With r2SCAN, we obtain for KTaO3 in Pm-3m (cubic perovskite structure, in tension along [100], other stresses relaxed) a length of the most stretched Ta–O bond at 0% tensile strain of 1.995 Å.